| Formula | Case | Method | Remark | Atom-projected weight of W at the conduction band edge E_C [%] | CB edge exchange splitting (minority spin minus majority spin) [eV] |
|---|---|---|---|---|---|
| anatase TiO2 (I41/amd) with W on 6.25% of the Ti sites (1.8×10²¹ cm⁻³) | periodic array of neutral dopants, at the undoped r2SCAN lattice, no spin-orbit coupling | TASK on r2SCAN geometries | not checked against measurements | 19 | 0.443 |